Computed values

formula	symmetry	method	result
BiCr2FeO8	C2/m	r2SCAN+U	formation enthalpy -1.62 eV atom⁻¹
LiRbTe3U	Cmcm	r2SCAN+rVV10	c-axis electron effective mass 3.6 m₀; electron effective mass along [100] 6.1 m₀; electron m* (∥ b) 8.0 m₀
GeLa2Mn2Si	P4mm	r2SCAN	plasma frequency 1.23 eV; RMS Fermi velocity 2.09 ×10⁵ m/s; ρλ 74.4 ×10⁻¹⁶ Ω m²; minimum plasma energy ħω_p 0.94 eV; largest principal plasma frequency 1.36 eV; product of bulk resistivity and mean free path (ρ0λ) along the optimal axis 63.1 ×10⁻¹⁶ Ω m²
YRuCu	Imma	r2SCAN	hyperbolic bandwidth 0.00 eV; absorptive part ε2 of the interband dielectric function averaged from 800 to 2500 nm 41
K2Mo2O7	C2/m	r2SCAN + spin-orbit coupling	valence-band spin splitting 0.00 meV; valence-band spin-splitting coefficient α 0.00 eV Å; conduction-band spin splitting Δc 0.00 meV; k-linear conduction-band spin-splitting coefficient 0.00 eV Å
Co4CrHf	F-43m	r2SCAN	interband ε2 at 3 eV 15; interband ε2 at 5 eV 8.0
FeNiRh2	P4/mmm	HSE06	calculated E_gap 0.00 eV
O8RbS2Y	P-3	r2SCAN shifted to the HSE06 gap	direct-transition absorption onset at α = 1 × 10⁴ cm⁻¹ 7.68 eV; calculated absorption edge offset above Eg 0.05 eV; direct-transition absorption onset at α = 10 × 10⁴ cm⁻¹ 7.76 eV; direct optical absorption coefficient α at λ = 589 nm 0.00 per μm; ideal solar cell efficiency η (thickness L = 0.5 μm, direct absorption) 0.0 %
IrMn4W	F-43m	r2SCAN	formation enthalpy 0.05 eV atom⁻¹
MgPdSr	Pnma	r2SCAN	plasma frequency 3.91 eV; RMS Fermi velocity 6.13 ×10⁵ m/s; ρλ 20.8 ×10⁻¹⁶ Ω m²; minimum plasma energy ħω_p 3.48 eV; largest principal plasma frequency 4.24 eV; product of bulk resistivity and mean free path (ρ0λ) along the optimal axis 17.5 ×10⁻¹⁶ Ω m²
La5Pt2Ag	I4/mcm	r2SCAN	net magnetization 0.15 μ_B/atom
AlAuBr3Cl	P1	r2SCAN+rVV10	electron effective mass me* at 2° to [1−10] 0.22 m₀; effective electron mass at 7° to the ab-plane normal 0.72 m₀; electron effective mass me* at 9° to [110] 0.95 m₀